Computed values

compound; symmetry; case; experiment; functional; remark; result
BaHfTeSe2; Pnma, No. 62; -; -; HSE06 hybrid DFT; -; computed band gap 1.0 eV
zirconium tantalum beryllium carbide ZrTa2Be2C4; R-3m, No. 166; -; -; r2SCAN meta-GGA; -; formation energy -0.6 eV per atom
Cs2Pd9Pt4Rh2Te30; P-3; -; -; r2SCAN+rVV10; -; "density 7.33 g/cm³; energy above competing phases 62 meV/atom; cohesive energy 3.65 eV/atom; states at Fermi level 0.32 per eV per atom"
Ag14As; C2/m; -; -; r2SCAN meta-GGA; -; "density 10.05 g/cm³; energy above competing phases 30 meV/atom; cohesive energy 2.84 eV/atom; states at Fermi level 0.27 per eV per atom"
magnesium mercury telluride MgHgTe2; P3m1, No. 156; neutral Va(Hg) defect; -; r2SCAN+rVV10; -; change of the net moment by a vacancy 0.00 μB
Mg2Sc2O5; Cmcm; -; -; r2SCAN meta-GGA; -; formation energy -3.4 eV per atom
iron aluminum boride Fe6AlB6; Cmmm, No. 65; -; -; r2SCAN meta-GGA; -; "density 6.45 g/cm³; energy above competing phases 6 meV/atom; cohesive energy 5.57 eV/atom; states at Fermi level 0.36 per eV per atom"
LiHTeO4(010); Pc, No. 7; -; -; r2SCAN+rVV10; -; surface energy 0.6 J/m²
technetium silicide Tc3Si; P42/n, No. 86; -; -; DFT (PBEsol); -; bulk modulus 285 GPa
Sc-Ti-Mo-Tc compound ScTi2Mo2Tc2; R-3m, No. 166; (02-21) surface plane; -; r2SCAN meta-GGA; -; surface energy 2.6 J/m²
Ni-Pd-Cu-In compound Ni2Pd4Cu3In3; P-1, No. 2; -; -; r2SCAN meta-GGA; -; bulk modulus 155 GPa
titanium molybdenum nitride Ti3MoN4; Pm-3m, No. 221; -; -; r2SCAN meta-GGA; -; net magnetic moment 0.0 μB per atom
thorium magnesium boride ThMg34B70; P6/m, No. 175; -; -; DFT (PBEsol); -; formation energy -0.1 eV per atom
CoTe3; Im-3; -; -; r2SCAN+rVV10; -; "largest atomic moment 1.51 μB; magnetisation 0.17 T; size of the spin polarisation at Fermi level 99 %; lead of parallel spins over the best other order 52 meV per magnetic atom"
Rb-Ba-Pt-Au compound RbBaPtAu2; Cmcm, No. 63; -; -; r2SCAN meta-GGA; -; computed band gap 0.0 eV
Fe-Rh-Pd compound FeRh2Pd; P4/mmm, No. 123; -; -; r2SCAN meta-GGA; -; "density 11.10 g/cm³; cohesive energy 4.99 eV/atom; states at Fermi level 0.735 per eV per atom"
Cd2SnGeN4; I-4, No. 82; -; -; r2SCAN+rVV10; -; formation energy 0.0 eV per atom
V7S8; C2/m; -; -; r2SCAN meta-GGA; -; "shear modulus 65 GPa; Young's modulus 158 GPa"
yttrium scandium titanium germanide Y2ScTiGe2; Cm, No. 8; -; -; r2SCAN meta-GGA; -; formation energy -0.8 eV per atom
Hf17TiO19N11; Cm, No. 8; -; -; r2SCAN meta-GGA; -; bulk modulus 199 GPa
lithium ruthenium oxide Li5Ru4O12; P2/m, No. 10; -; -; r2SCAN meta-GGA; -; formation energy -1.5 eV per atom
Ir2SiO6; Cmmm, No. 65; -; -; HSE06 hybrid DFT; -; volume 10 Å³ per atom
lithium silver telluride Li2Ag9Te2; P-4m2, No. 115; -; -; r2SCAN meta-GGA; -; volume 21 Å³ per atom
Ti3GeSiN6; P21/m; (001) surface; -; r2SCAN meta-GGA; -; surface energy 0.1 J/m²
molybdenum gold nitride Mo2AuN; P-3m1, No. 164; -; -; r2SCAN meta-GGA; -; net magnetic moment 0.0 μB per atom
ZnAl3GeN5; Cm, No. 8; -; -; BEEF-vdW; -; "density 4.31 g/cm³; energy above competing phases 22 meV/atom"
Al4GeP3; P-43m; (111) surface; -; r2SCAN meta-GGA; -; surface energy 0.7 J/m²
La2Pd6Cu; Fm-3m; -; -; r2SCAN meta-GGA; -; computed band gap 0.0 eV
gamma-TiCu(101); P4/nmm, No. 129; -; -; r2SCAN meta-GGA; -; surface energy 2.3 J/m²
scheelite-type PbWO4; I41/a; -; size of the birefringence 0.08 (stolzite, at 589 nm), refractive index 2.3 (single crystal); r2SCAN, of the electrons alone, at long wavelengths; -; "birefringence 0.062; refractive index 2.137"
Ni-Pb compound NiPb; P4/nmm, No. 129; -; -; r2SCAN meta-GGA; the magnetic order is undecided; "largest atomic moment 0.84 μB; magnetisation 0.18 T; size of the spin polarisation at Fermi level 52 %; lead of parallel spins over the best other order 0.0 meV per magnetic atom"
zinc scandium nitride Zn3ScN3; P63/mmc, No. 194; -; -; r2SCAN meta-GGA; -; volume 11 Å³ per atom